Computed values

According to PBE+D2, a 2D sheet of Al$_{6}$Se$_{5}$S (both in-plane lattice constants changed by +2%) has an electron affinity (EA) of 3.89 eV. According to DFT-PBEsol, PbZn$_{4}$Se$_{5}$ (lead zinc selenide) (I4/mmm) (at 4 gigapascals) has a volume per atom of 19.6 A^3/atom. According to PET-OMat-S (machine-learned potential), intermetallic BaCu$_{3}$Ga$_{4}$ (P4/mmm) has a volume per atom of 19.3 A^3/atom. According to DFT (LDA), intermetallic MnCuCd$_{2}$ (P4/mmm) ((001) plane strained biaxially by +2.4%) has a calculated band-gap energy of 0.00 eV.